DFT results

Task: estimate the HSE06 result for orthorhombic TaAlRu [Pmma].
Answer: minimum optical phonon frequency ω_min at the Γ point (imaginary modes negative) 61.87 1/cm